First-principles data

[In(NO₃)(H₂O)₅]2+ cation in aqueous media, octahedral, singlet, ligand bound by 1 O; ligand, in any protonation state: nitrate
functional: ωB97M-V/SMD//B3LYP-D4 with no outer waters
In–O(ligand) Wiberg bond index: 0.37
smallest In–O(water) Wiberg bond index (WBI): 0.32
max Wiberg BO for In–aqua bonds: 0.33